Computed values

Formula; Symmetry; Method; Mean electron effective mass [electron masses]
Na₁₇Al₅O₁₆; Cm; r2SCAN meta-GGA; 0.44
Na2SrTa2O7; I4/mmm; r2SCAN meta-GGA; 0.47
NaSrI2Br; P21/m; r²SCAN+rVV10; 0.60
Sr₂LaInSe₄; P2/m; r²SCAN+rVV10; 0.53
SrCa2IrO6; P21/c; r2SCAN meta-GGA; 6.60
Rb₃Ce₃HfS₈; R3̄m; r²SCAN+rVV10; 0.82
MgZn₂(AsO₄)₂; P2₁/c; r2SCAN meta-GGA; 0.40
Ce₂AsON; P3m1; r2SCAN meta-GGA; 8.10
Rb3AlF6; C2/m; r2SCAN meta-GGA; 0.51
Be2BrCl3; Cm; r²SCAN+rVV10; 0.61
Rb₂MgIBr₃; Immm; r²SCAN+rVV10; 0.39
C₃H₅N₇O₅; P2₁; r²SCAN+rVV10; 6.60